Computed values

r2SCAN+rVV10 run on Ba3Sn2S7 (space group No. 14) finished: Sn–S nearest-neighbor distance = 2.34 angstrom, Ba–S nearest-neighbor distance = 3.07 angstrom
r2SCAN+rVV10 run on C15H12N2O4S (space group No. 2) finished: H–N nearest-neighbor distance = 1.01 angstrom, C–H nearest-neighbor distance = 1.08 angstrom, C–N nearest-neighbor distance = 1.16 angstrom, C–O nearest-neighbor distance = 1.35 angstrom, nearest-neighbour C–C distance = 1.37 angstrom, C–S nearest-neighbor distance = 1.71 angstrom
r2SCAN+rVV10 run on CsCuZnSe2 (space group No. 67) finished: Cu–Se nearest-neighbor distance = 2.26 angstrom, Zn–Se nearest-neighbor distance = 2.49 angstrom, Cs–Se nearest-neighbor distance = 3.65 angstrom
r2SCAN run on Sc2RhAl (space group Fm-3m) finished: Sc–Al nearest-neighbor distance = 2.86 angstrom, Sc–Rh nearest-neighbor distance = 2.86 angstrom